hydroxylated (-111) face of monoclinic-phase HfO2 with singly coordinated OH at 2.3 nm⁻² and bridging OH at 2.3 nm⁻², band of the antisymmetric N-C stretch of CH3 bonded to N (mixed with the rock of CH3 bonded to N; skeletal bend at Si bonded to two C, N and O; one mode per cell) at the reacting site after the step O-H* + SiMe2(NMe2)2 → O-SiMe2(NMe2)* + HNMe2, in-plane cell area of 1.3 nm² by rev-vdW-DF2 (remark: not checked against measurements; the product may have lower forms) -> surface-normal component of the infrared intensity per cell 0.3 km/mol
protolysis reaction TiF4(g) + HN(CH3)2(g) → Ti(N(CH3)2)F3(g) + HF(g) by transition-state theory with Eckart tunneling on r²SCAN-D4//ωB97X-D3(BJ) (remark: the same calculation in ωB97M-V missed its lab check on rates) -> log10 k at 100 °C (high-pressure limit, k in cm³ molecule⁻¹ s⁻¹) -21.6, log10 k at 200 °C (high-pressure limit, k in cm³ molecule⁻¹ s⁻¹) -19.9, log10 k at 300 °C (high-pressure limit, k in cm³ molecule⁻¹ s⁻¹) -18.8, log10 k at 400 °C (high-pressure limit, k in cm³ molecule⁻¹ s⁻¹) -18.0
baddeleyite (zirconia), interstitial Cl (Cl(i)) by DD-RSH-CAM (remark: a lower state may be missing; a charge may not be stable; this method missed its lab check on levels) -> emission FWHM at 300 K for electron capture in charge state 0 0.77 eV
the gas-phase dissociative electron attachment e⁻ + TiHF2 → TiHF + F⁻ by PBE0-D3(BJ)//ωB97X-D3(BJ) (remark: not checked against measurements) -> 0 K thermochemical threshold energy 3.02 eV